{"formula": "Mo2W", "sg": "Fmmm, no. 69", "case": "(0 1 0) slab, 9.0 Å film", "xc": "PBE", "mean nearest-neighbour distance [angstrom]": 2.679, "geometric slab thickness excluding atomic radii [angstrom]": 6.591, "minimum distance between any two atoms [angstrom]": 2.675}
{"formula": "MgO", "case": "(110) surface slab, about 10 Å thick, with Ni for the outermost Mg", "xc": "PBE", "work function [eV]": 5.52}
{"formula": "TiHfSr2O6", "sg": "P4/mbm, no. 127", "xc": "PBEsol", "volume per atom [Å3/atom]": 12.6}
{"formula": "InAl5N6", "sg": "P2/m, no. 10", "case": "neutral aluminum monovacancy (site 2 of 3), 24-atom cell", "xc": "PBEsol", "remark": "doubtful: the moment doesn't fit the electron count, so bands are partly filled on this k-mesh", "total spin moment m_s of the cell [μB]": 0.827, "largest on-site spin moment [μB]": 0.116}
{"formula": "NbS2", "sg": "P63/mmc, no. 194", "case": "free-standing 2D crystal, 4 layers", "xc": "LDA+SOC", "work function [eV]": 6.37}
{"formula": "Pt2HfCa", "sg": "Amm2, no. 38", "case": "(0 1 0) slab, 6.8 Å film", "xc": "PBEsol", "calculated energy gap [eV]": 0.00}
{"formula": "TiZrHf2Cl12", "sg": "P-31m, no. 162", "xc": "r2SCAN+D3(BJ)", "remark": "doubtful: the k-mesh, or the interpolation on it, may be too coarse", "magnetic moment [μB per atom]": 0.04}
{"formula": "CoFeCrSi", "sg": "F-43m, no. 216", "xc": "PBE", "remark": "doubtful", "density of electronic states g(E) within roughly 0.2 eV on either side of the Fermi level [states/eV per atom]": 0.859, "avg. Fermi velocity v_F [10⁵ m/s]": 1.659, "spin polarization near the Fermi level [%]": 29.41, "largest on-site spin moment [μB]": 2.333}
{"formula": "TaTiSi4", "sg": "C2/m, no. 12", "case": "(1 1 0) slab, 3.4 Å film", "xc": "PBEsol", "work function [eV]": 3.91}
{"formula": "CdZn2Se3", "sg": "P63mc", "case": "neutral Cd vacancy, 48-atom cell, from the pure elements", "xc": "PET-OMAD-S+D3(BJ) (machine-learned potential)", "defect formation enthalpy ΔH_f [eV]": 2.35}
{"formula": "ordered HfS1.5Se0.5", "sg": "Cm, no. 8", "xc": "PET-OMAD-S+D3(BJ) (machine-learned potential)", "G_VRH [GPa]": 32.77, "Young's modulus (Voigt–Reuss–Hill average) [GPa]": 79.48, "isotropic Poisson ratio (VRH)": 0.213}
{"formula": "rock-salt LaAs", "sg": "Fm-3m", "case": "(110) surface, 10.9 Å film", "xc": "r2SCAN+D3(BJ)", "calculated energy gap [eV]": 0.00}
{"formula": "WO3", "sg": "P-421m", "case": "neutral W vacancy, 32-atom cell", "xc": "PBE", "calculated largest energy gap near the Fermi level [eV]": 0.966, "calculated gap between the highest occupied and lowest unoccupied levels [eV]": 0.466, "expt.": "undoped WO3 (P21/c): band gap = 2.7 eV"}
{"formula": "WRuNb2O8", "sg": "P-1, no. 2", "xc": "PBEsol", "density of electronic states g(E) within roughly 0.4 eV on either side of the Fermi level [states/eV per atom]": 0.710}
{"formula": "BiSb3Se2TeS3", "sg": "Cm, no. 8", "xc": "PBE+D3(BJ)", "ΔE_f [eV atom⁻¹]": -0.27}
{"formula": "Sb2S3", "sg": "C2/m, no. 12", "case": "free-standing 2D crystal, 2 layers", "xc": "PBE+D3(BJ)", "mean nearest-neighbour distance [angstrom]": 2.509, "geometric thickness (center to center of the outermost atoms) [angstrom]": 15.62, "average layer-to-layer distance [angstrom]": 9.009}